DFT results

According to PBEsol ΔSCF on r²SCAN+rVV10 geometries, a surface Pt atom (bonded to H and 9 Pt, and to Si of the adsorbate; 0.2 Å above the adsorbate-free surface's top heavy atom; one of 6 alike) beside reacted trisilylamine (split into H3NSi3 (on Pt) and 6 × H (on Pt)) on bare Pt(111) surface (at a coverage of 0.94/nm²) (remark: its lab check passed, but had no case like this; other products may be lower) has a BE(Pt 4f7/2) relative to the Fermi edge with single-line experimental calibration of 71.65 eV and a Pt 4f7/2 BE shift from the substrate signal of 0.59 eV.
According to HSE06 ΔSCF on r²SCAN+rVV10 geometries, a Pt atom (in C8H12Pt; bonded to 3 C, and to N of the surface) of reacted Pt(MeCp)Me3 (split into C9H15Pt (on N and Si) and H (on N)) on clean (0001) surface of β-Si3N4 (at a coverage of 0.67/nm²) (remark: its lab check passed, but had no case like this; the surface is metastable, as it has a lower form; its calibration, in a metal, may not carry over; other products may be lower; less sure for a transition metal in a compound) has a Pt 4f7/2 core-level binding energy (CLBE, from the surface's pre-adsorption vacuum level, aligned to one measured peak) of 78.93 eV.
According to RPBE ΔSCF on r²SCAN+rVV10 geometries, a Pt atom (bonded to 4 C, and to 4 W of the surface) of intact adsorbed Pt(MeCp)Me3 on bare W(110) surface (at a coverage of 0.88/nm²) (remark: its lab check passed, but had no case like this; partly dissociated, with a bond stretched by over 18%; its calibration, in a metal, may not carry over; at best metastable, as a reacted form is lower; less sure for a transition metal in a compound) has a BE(Pt 4f7/2) relative to the Fermi edge with single-line experimental calibration of 72.90 eV.